DFT results

With HSE06 hybrid DFT, we obtain for the (110) surface plane of tetragonal TiNiAl<sub>2</sub> (P4/mmm, No. 123) (10.0 Å film) a mean density of states in a window of roughly ±0.2 eV centred on E<sub>F</sub> of 0.579 states/eV per atom.
Calculations on the (0001) surface plane of rhombohedral Mg<sub>4</sub>PdZn<sub>2</sub> (R-3m, No. 166) (7.2 Å film) with DFT (PBEsol) (remark: doubtful) yield a mean density of states in a window of roughly ±0.2 eV centred on E<sub>F</sub> of 0.373 states/eV per atom.
Calculations on the (100) surface plane of monoclinic NbV<sub>6</sub>Mo<sub>2</sub> (C2/m, No. 12) (9.1 Å film) with r2SCAN meta-GGA yield a mean density of states in a window of roughly ±0.2 eV centred on E<sub>F</sub> of 1.123 states/eV per atom.
With r2SCAN meta-GGA, we obtain for the (100) surface of VCr2Mn (I4/mmm) (4.0 Å film) a mean density of states in a window of roughly ±0.2 eV centred on E<sub>F</sub> of 1.122 states/eV per atom.
With rVV10, we obtain for a (101) thin film of Ag<sub>2</sub>Cu<sub>3</sub> (about 8 Å thick) a mean density of states in a window of roughly ±0.2 eV centred on E<sub>F</sub> of 0.344 states/eV per atom.
Calculations on YAuBi2 (P4/nmm) with optB86b-vdW yield a mean density of states in a window of roughly ±0.2 eV centred on E<sub>F</sub> of 0.405 states/eV per atom.
Calculations on the (100) surface of Hf2Ti3Ge4 (P21/c) (12.9 Å film) with r²SCAN+SOC yield a mean density of states in a window of roughly ±0.2 eV centred on E<sub>F</sub> of 0.692 states/eV per atom.
With HSE12s, we obtain for a (001) film of Y3Ag8 (about 11 Å thick ({210} on the underlying cubic axes)) a mean density of states in a window of roughly ±0.2 eV centred on E<sub>F</sub> of 0.415 states/eV per atom.